Compound & Theory & Remark & log10 of the high-pressure-limit rate constant in s⁻¹ at 200 °C & log10 of the high-pressure-limit rate constant in s⁻¹ at 300 °C & log10 of the high-pressure-limit rate constant in s⁻¹ at 400 °C \\
\hline
gas-phase reaction SiH3Ph → SiH2 + C6H6 & transition-state theory on ωB97M-V//PBE0-D3(BJ) & not checked against measurements & -17.5 & -12.0 & -8.1 \\
gas-phase reaction GaCl2(NHiPr) → GaCl2(NH2) + propene & transition-state theory on CCSD(T)//PBE0-D3(BJ) & not checked against measurements & -20.9 & -14.9 & -10.6 \\
gas-phase reaction SiH3(NMe2) → SiH4 + MeN=CH2 & transition-state theory on PBE0-D3(BJ) & not checked against measurements & -22.0 & -15.9 & -11.5 \\
gas-phase reaction Pb(OtBu)2 → Pb(OH)(OtBu) + Me2C=CH2 & transition-state theory on r2SCAN-D4//PBE0-D3(BJ) & not checked against measurements & -10.7 & -6.5 & -3.4 \\
gas-phase reaction Ga(NEtMe)3 → GaH(NEtMe)2 + MeN=CHMe & transition-state theory on PBE0-D3(BJ) & not checked against measurements & -5.0 & -1.9 & 0.3 \\
the gas-phase reaction Si3H8 → Si(SiH3)2 + H2 & transition-state theory on CCSD(T)//PBE0-D3(BJ) & not checked against measurements; the saddle lies below the separated products & -9.1 & -5.2 & -2.4 \\
the gas-phase reaction PH2(SMe) → PH + MeSH & transition-state theory on ωB97M(2)//PBE0-D3(BJ) & not checked against measurements; the saddle lies below the separated products; the products need a change of spin & -11.7 & -7.2 & -4.1 \\
gas-phase reaction AlH2(OtBu) → AlH + tBuOH & transition-state theory on PBE0-D3(BJ) & not checked against measurements & -17.4 & -12.0 & -8.2 \\